Task: estimate the r2SCAN+rVV10 result for Na2ErSbTe4 (No. 10).
Answer: CBM effective mass 0.23 m₀

Q: What does r²SCAN give for ZrTa(PO4)3 (No. 161)?
A: The CBM effective mass is 3.80 m₀.

Task: estimate the r²SCAN result for Na2MgScF7 (Imma).
Answer: CBM effective mass 2.30 m₀

Task: estimate the r2SCAN+U+rVV10 result for Rb2NaTiCl6 (Immm).
Answer: CBM effective mass 3.90 m₀

Q: What does r2SCAN+U give for ZnCrRhO4 (No. 74)?
A: The CBM effective mass is 0.70 m₀.

Q: What does r²SCAN give for RbYbZrF7 (No. 63)?
A: The CBM effective mass is 12.00 m₀.

Q: What does r2SCAN+rVV10 give for Mg2CdCl6 (No. 12)?
A: The CBM effective mass is 0.55 m₀.

Task: estimate the r2SCAN+rVV10 result for C11H15N3O6 (No. 2).
Answer: CBM effective mass 35.00 m₀

Task: estimate the r2SCAN+rVV10 result for Na4PmTb3Te8 (R-3m).
Answer: CBM effective mass 0.47 m₀

Q: What does r2SCAN+rVV10 give for AgSc5Se8 (No. 216)?
A: The CBM effective mass is 0.76 m₀.

Q: What does r²SCAN give for Rb2BaNpO5 (No. 71)?
A: The CBM effective mass is 4.00 m₀.

Q: What does r²SCAN give for geikielite (MgTiO3) (R-3)?
A: The CBM effective mass is 5.20 m₀.

Q: What does r2SCAN+rVV10 give for K2LiVSe4 (No. 70)?
A: The CBM effective mass is 2.00 m₀.

Q: What does r²SCAN give for BaZrGe2O7 (C2)?
A: The CBM effective mass is 0.52 m₀.

Q: What does r²SCAN give for Ba2(C3O3N3)(OCN) (P-1)?
A: The CBM effective mass is 1.80 m₀.

Task: estimate the r2SCAN+rVV10 result for Ba2MgP2 (No. 36).
Answer: CBM effective mass 0.48 m₀